Calculated properties

ZrGeSi2O8 [C2/m], +0.8% biaxial strain in the (001) plane by PBEsol → calculated band gap 2.9 eV
HgZn3S4 [Pm], +1% biaxial strain in the (010) plane by PBEsol → energy relative to the unstrained cell 1.586 meV/atom, mean in-plane stress, positive in tension 1.233 GPa
WRuIrCo [Pmmm], +1.5% uniaxial deformation along [100] by PBEsol → lattice constant a 3.766 Å, lattice constant b 3.717 Å, lattice constant c 3.798 Å, density 16.74 g/cm³, mean distance to the nearest neighbour 2.646 Å, shortest distance from Ir to its first shell of neighbours 2.646 Å
Rb2BaZnF6 [P4/mmm] by HSE06@PBE → calculated smallest direct gap 5.938 eV
In5GaAs6 [Pm], +0.75% (010) biaxial strain by PBE → longest distance from Ga to its first shell of neighbours 2.576 Å, strain normal to the (010) plane -0.523 %
α-FeSO4 [Cmcm] by HSE03 → net moment 0.7 μB per atom
TaSnPtS6 [P3m1] by LDA → density of states within about 0.2 eV of the Fermi level 0.230 states/eV per atom
YTiSi [P4/nmm] by PBE → density of states within about 0.2 eV of the Fermi level 0.939 states/eV per atom, spin polarisation near the Fermi level -10.32 %, largest spin moment on one atom 0.237 μB
Zr2RuN3 [P-3m1] by PBE → density of states within about 0.2 eV of the Fermi level 0.347 states/eV per atom
TiTaNbC3 [P-3m1], P-3m1 chemical order, 0% hetero-pairs by PBE → density of states within about 0.4 eV of the Fermi level 0.334 states/eV per atom, energy relative to the P3m1 order 1.380 meV/atom
tantalum tetratelluride (TaTe4) [P4/mcc] by PBEsol → shear modulus (Hill average) 19.88 GPa, Young's modulus (Hill average) 51.21 GPa, elastic constant C11 76.27 GPa, elastic constant C12 31.53 GPa, elastic constant C13 12.32 GPa, elastic constant C33 97.24 GPa
ordered Rb0.5Na3.5CoO3 [C2/m] by PBE+U → energy of formation -1.5 eV per atom
Sr2FeTaO6 [P4/mmm], +4.5% shear strain between [100] and [001] by MACE-MPA-0 (machine-learned potential) → energy relative to the unstrained cell 6.014 meV/atom, shear stress 3.302 GPa
AlGaO3 [R3c] by SevenNet-0 (machine-learned potential) → volume 9 Å³ per atom
HfSSe [P-3m1], at 8 GPa by rev-vdW-DF2 (remark: without LO-TO splitting) → top optical phonon 347 cm⁻¹
Ge2C3 [R3m], -2.25% biaxial (0001) strain at constant perpendicular cell length by r²SCAN+rVV10 → mean distance to the nearest neighbour 1.762 Å, shortest distance from Ge to its first shell of neighbours 1.842 Å, longest distance from Ge to its first shell of neighbours 2.500 Å